Computed values

transition-state theory on optB88-vdW//r2SCAN+rVV10 predicts that MoO2Cl2 adsorbed on a full inhibitor layer of ethanol (bound by EtOH → C2H5O* + ½ H2; 5.7 per nm²) on Ru (0001), bare (slab cell with a surface area of 1.57 nm²) (remark: not checked against measurements; the adsorbed precursor is ionized, so this holds only at about one per cell; with estimated vibrations) has a molecular desorption activation energy from the local Arrhenius slope at 400 °C of 0.66 eV, a log10 of the first-order rate constant for molecular desorption in s⁻¹ at 250 °C of 10.0, a log10 of the first-order rate constant for molecular desorption in s⁻¹ at 400 °C of 11.5 and a log10 of the first-order rate constant for molecular desorption in s⁻¹ at 550 °C of 12.3.
transition-state theory on optB88-vdW//r2SCAN+rVV10 gives RuO4 adsorbed on a full inhibitor layer of pivalic acid (bound by tBuCOOH → C5H9O2* + ½ H2; 3.9 per nm²), less one molecule per cell, on bare TiN(100) (1.78 nm² cell) (remark: not checked against measurements; its electronic state is in doubt; with estimated vibrations) a molecular desorption activation energy from the local Arrhenius slope at 250 °C of 3.95 eV, a log10 of the first-order rate constant for molecular desorption in s⁻¹ at 150 °C of -29.3, a log10 of the first-order rate constant for molecular desorption in s⁻¹ at 250 °C of -20.3 and a log10 of the first-order rate constant for molecular desorption in s⁻¹ at 350 °C of -14.2.
transition-state theory on r2SCAN+rVV10 predicts that MoO2Br2 adsorbed on Mo (110), bare (slab cell with a surface area of 1.12 nm²) (remark: the adsorbed molecule has a nearly broken bond) has a molecular desorption activation energy from the local Arrhenius slope at 250 °C of 5.58 eV, a log10 of the prefactor of molecular desorption in s⁻¹ at 250 °C of 18.3, a log10 of the first-order rate constant for molecular desorption in s⁻¹ at 150 °C of -48.2, a log10 of the first-order rate constant for molecular desorption in s⁻¹ at 250 °C of -35.5, a log10 of the first-order rate constant for molecular desorption in s⁻¹ at 350 °C of -26.9 and a log10 of the first-order rate constant for molecular desorption in s⁻¹ at 450 °C of -20.7.
transition-state theory on ωB97M-V//r2SCAN+rVV10 predicts that Mo(CO)6 adsorbed on a full inhibitor layer of trimethoxy(propyl)silane (bound by Si(nPr)(OMe)3 + H* → SiC5H13O2* + CH4O; 2.8 per nm²) on OH-terminated amorphous SiO2 (4.1 OH nm⁻²) (slab cell with a surface area of 1.45 nm²) (remark: not checked against measurements; one patch of a glass that a learned potential made; the slab has a lower form; with estimated vibrations) has a molecular desorption activation energy from the local Arrhenius slope at 250 °C of 0.37 eV, a log10 of the first-order rate constant for molecular desorption in s⁻¹ at 150 °C of 12.0 and a log10 of the first-order rate constant for molecular desorption in s⁻¹ at 250 °C of 12.9.
transition-state theory on optB88-vdW//r2SCAN+rVV10 predicts that TiBr4 adsorbed on Cu (111), bare (slab cell with a surface area of 0.88 nm²) (remark: not checked against measurements) has a molecular desorption activation energy from the local Arrhenius slope at 250 °C of 1.23 eV, a log10 of the first-order rate constant for molecular desorption in s⁻¹ at 150 °C of 2.3, a log10 of the first-order rate constant for molecular desorption in s⁻¹ at 250 °C of 5.1, a log10 of the first-order rate constant for molecular desorption in s⁻¹ at 350 °C of 7.0 and a log10 of the first-order rate constant for molecular desorption in s⁻¹ at 450 °C of 8.3.
transition-state theory on HSE06-D3(BJ)//r2SCAN+rVV10 predicts that MoO2Cl2 adsorbed on a full inhibitor layer of methanethiol (bound by MeSH + OH* → CH3S* + H2O; 4.5 per nm²), less one molecule per cell, on amorphous Al2O3 with 7.2 OH per nm² (1.11 nm² cell) (remark: not checked against measurements; one patch of a glass that a learned potential made; the slab has a lower form; with estimated vibrations) has a molecular desorption activation energy from the local Arrhenius slope at 400 °C of 1.63 eV, a log10 of the first-order rate constant for molecular desorption in s⁻¹ at 250 °C of 3.4, a log10 of the first-order rate constant for molecular desorption in s⁻¹ at 400 °C of 6.9 and a log10 of the first-order rate constant for molecular desorption in s⁻¹ at 550 °C of 9.1.
transition-state theory on optB88-vdW//r2SCAN+rVV10 gives bis(cyclopentadienyl)dihydridomolybdenum adsorbed on a full inhibitor layer of butanethiol (bound by BuSH → C4H9* + S* + ½ H2; 2.7 per nm²) on W (110), bare (slab cell with a surface area of 1.48 nm²) (remark: not checked against measurements; with estimated vibrations) a molecular desorption activation energy from the local Arrhenius slope at 250 °C of 0.75 eV, a log10 of the first-order rate constant for molecular desorption in s⁻¹ at 150 °C of 8.0, a log10 of the first-order rate constant for molecular desorption in s⁻¹ at 250 °C of 9.8 and a log10 of the first-order rate constant for molecular desorption in s⁻¹ at 350 °C of 10.9.
transition-state theory on optB88-vdW//r2SCAN+rVV10 predicts that tricarbonyl(trimethylenemethane)ruthenium adsorbed on a full inhibitor layer of acetylacetone (enol) (bound by Hacac + OH* → C5H7O2* + H2O; 3.1 per nm²) on amorphous Ta2O5 with 4.7 OH per nm² (1.27 nm² cell) (remark: not checked against measurements; one patch of a glass that a learned potential made; the slab has a lower form; with estimated vibrations) has a molecular desorption activation energy from the local Arrhenius slope at 250 °C of 0.78 eV, a log10 of the first-order rate constant for molecular desorption in s⁻¹ at 150 °C of 8.3, a log10 of the first-order rate constant for molecular desorption in s⁻¹ at 250 °C of 10.1 and a log10 of the first-order rate constant for molecular desorption in s⁻¹ at 350 °C of 11.2.